pristine copper (111) substrate, surface Cu atom (bonded to 9 Cu, and to O of the adsorbate; 0.1 Å above the adsorbate-free surface's top heavy atom; one of 3 alike) beside the adsorbed product of the step H2O → OH* + H* (H2O dissociates at a bond to H), coverage 1.14 per nm²
functional: RPBE ΔSCF on r²SCAN+rVV10 geometries
remark: the product may have lower forms
Cu 2p3/2 core-level binding energy relative to EF (calibrated against one experimental peak): 932.39 eV
ΔBE(Cu 2p3/2) vs. the substrate peak: -0.42 eV